When CaAg₂Te₂ (space group P-3m1, trigonal) is calculated with PET-OMAD-S (machine-learned potential), the enthalpy of formation is -0.7 eV/atom.
When Ta₅Au (space group Cmmm, orthorhombic) is calculated with hybrid DFT (HSE06), the enthalpy of formation is 0.0 eV/atom.
When Mg₄ZnO₅ (space group I4/m, tetragonal) is calculated with DFT (r2SCAN), the enthalpy of formation is -2.7 eV/atom.
We ran r2SCAN+rVV10 on HfMo4Se10 (space group P-3m1) and found that its enthalpy of formation is -0.7 eV/atom.
When W₃Mo₂C₅ (space group P-6m2, hexagonal) is calculated with optB86b-vdW, the enthalpy of formation is -0.2 eV/atom.
We ran DFT (LDA) on Au₃PS₄ (space group I-42m, tetragonal) (remark: doubtful: it includes the strain energy of another functional's geometry) and found that its enthalpy of formation is 0.0 eV/atom.
We ran PET-OMat-S (machine-learned potential) on PtZn2Si (space group P63/mmc) and found that its enthalpy of formation is -0.3 eV/atom.
When PtPd₅GeSi₂ (space group Amm2, orthorhombic) is calculated with hybrid DFT (HSE06), the enthalpy of formation is -0.8 eV/atom.
We ran DFT-PBEsol on AgInGeSe₄ (space group I-4, tetragonal) and found that its enthalpy of formation is -0.3 eV/atom.
We ran DFT (LDA) on BaVZnF₆ (space group P312, trigonal) and found that its enthalpy of formation is -3.0 eV/atom.
When HfGa2Al3 (space group P-4m2) is calculated with hybrid DFT (HSE06), the enthalpy of formation is -0.2 eV/atom.
We ran DFT-PBEsol on Ca₂BeSbBi (space group Cmc2₁, orthorhombic) and found that its enthalpy of formation is -0.6 eV/atom.
When Ti₂BP (space group P6₃/mmc, hexagonal) is calculated with revTPSS, the enthalpy of formation is -0.9 eV/atom.
We ran DFT-PBEsol on AuCu₂In (space group I-4m2, tetragonal) and found that its enthalpy of formation is -0.1 eV/atom.
When CuPbBi (space group F-43m, cubic) is calculated with PET-OMat-S (machine-learned potential), the enthalpy of formation is 0.1 eV/atom.
We ran vdW-DF3-opt1 on MgCd₄SeTe₄ (space group R3m, rhombohedral) (remark: doubtful: it includes the strain energy of another functional's geometry) and found that its enthalpy of formation is -0.5 eV/atom.